First-principles data

crystal & symmetry & system & theory & remark & result \\
\hline
monoclinic HfO2 & P21/c & La on Hf's site, net spin 2 μB at charge +1 and 1 μB at charge 0 & HISS & the same atoms are lower as another defect; such values missed their lab check & effective vibrational quantum ħΩ at charge +1 along the generalized coordinate Q between charge states +1 and 0 32 meV; lattice relaxation energy in charge state 0, starting from the relaxed structure of charge state +1 1.46 eV; S (q = 0, from the q = +1 geometry) 39; effective vibrational quantum ħΩ at charge 0 along the generalized coordinate Q between charge states +1 and 0 33 meV; spectral width of the emission at T = 0 K (e⁻ capture, initial q = +1) 0.60 eV \\
amorphous In-Ga-Zn oxide (In:Ga:Zn = 1:1:2) & - & Zn atom (neighbours O at 1.91, 1.97, 1.99 and 2.04 Å; nearest metal Zn at 3.06 Å; 2.42 Å from the defect) at interstitial H (charge +1; as a hydroxyl; nearest metals Ga at 2.3 Å, Zn at 2.4 Å, Ga at 2.7 Å, Zn at 2.9 Å and Ga at 3.6 Å) & LAK ΔSCF on r2SCAN geometries & not checked against measurements; a learned potential made the glass; without the cell's charged background, about 0.2 eV higher per unit of positive charge & Zn 2p chemical shift in binding energy, referenced to the average of all Zn sites in the defect-free film -0.30 eV \\
Heusler LiPd$_{2}$Ge & - & DFT-r2SCAN optimised crystal structure & r2SCAN meta-GGA & the lattice has imaginary phonons at 295 K in one or more functionals & average Fermi velocity 8.37 ×10⁵ m/s \\
amorphous SiO$_{2}$ film surface with an areal OH density of 4.1/nm² & - & reaction benzotriazole → C6H4N3* + H* (by N-H scission, opening one of the surface's Si-O bonds), 1.45 nm² supercell, gas pressure 10 Pa & transition-state theory on ωB97M-V//r2SCAN+rVV10 & r2SCAN+rVV10 missed its lab check on sticking probabilities; one patch of a glass that a learned potential made; the product can fall back, so it assumes a further step that takes 1 s; the slab has a lower form; with estimated vibrations & log10 of the net turnover frequency in s⁻¹ at 150 °C, neglecting competing reactions -12.2; log10 of the net turnover frequency in s⁻¹ at 250 °C, neglecting competing reactions -11.5; log10 of the net turnover frequency in s⁻¹ at 350 °C, neglecting competing reactions -12.1; log10 of the net turnover frequency in s⁻¹ at 450 °C, neglecting competing reactions -12.5 \\